DFT results

Calculations on Ba7I2Br12 in P-6 with r²SCAN+rVV10 yield a nearest neighbours (Ba–Br) of 3.18 Å and a nearest neighbours (Ba–I) of 3.94 Å. Calculations on La2YAgS5 in Cmc21 with r2SCAN yield a nearest neighbours (Ag–S) of 2.43 Å, a nearest neighbours (Y–S) of 2.63 Å and a nearest neighbours (La–S) of 2.93 Å. Calculations on LaAl3H12 in R-3m with r2SCAN yield a nearest neighbours (Al–H) of 1.64 Å and a nearest neighbours (La–H) of 2.39 Å. Calculations on Sc2FeCu in Fm-3m with r2SCAN yield a nearest neighbours (Sc–Cu) of 2.77 Å and a nearest neighbours (Sc–Fe) of 2.77 Å. With r²SCAN+rVV10, we obtain for CaY2Te3 in P-3m1 a nearest neighbours (Y–Te) of 3.03 Å and a nearest neighbours (Ca–Te) of 3.14 Å. With r2SCAN, we obtain for Zr2NiPd3Al2 in P3m1 a nearest neighbours (Ni–Al) of 2.51 Å, a nearest neighbours (Pd–Al) of 2.55 Å, a nearest neighbours (Zr–Pd) of 2.75 Å and a nearest neighbours (Zr–Ni) of 2.76 Å. Calculations on Na3NiCo3O8 in R-3m with r²SCAN+U yield a nearest neighbours (Ni–O) of 1.88 Å, a nearest neighbours (Co–O) of 1.92 Å and a nearest neighbours (Na–O) of 2.32 Å. With r2SCAN, we obtain for Al2AmS4 in Cccm a nearest neighbours (Al–S) of 2.25 Å and a nearest neighbours (Am–S) of 3.08 Å. With r2SCAN, we obtain for RbCeRuH6 in F-43m a nearest neighbours (Ru–H) of 1.72 Å, a nearest neighbours (Ce–H) of 2.71 Å and a nearest neighbours (Rb–H) of 2.71 Å. With r2SCAN, we obtain for V6AuAs in Pm-3 a nearest neighbours (V–V) of 2.37 Å, a nearest neighbours (V–As) of 2.69 Å and a nearest neighbours (V–Au) of 2.71 Å. With r2SCAN, we obtain for Na3USn2S6 in C2/m a nearest neighbours (U–S) of 2.64 Å, a nearest neighbours (Sn–S) of 2.85 Å and a nearest neighbours (Na–S) of 2.87 Å. With r2SCAN, we obtain for SmAu3Al7 in R-3c a nearest neighbours (Au–Al) of 2.58 Å and a nearest neighbours (Sm–Au) of 3.25 Å.